Calculated properties

At the DFT-r2SCAN level, the fcc Cu Σ13 (320)[001] symmetric tilt grain boundary containing Ga (area per solute atom of 0.69 nm²) (remark: not checked against measurements) shows a surface segregation energy from a substitutional site in bulk Cu, solute at its most stable site on either fracture surface (negative if bound) of -0.51 eV.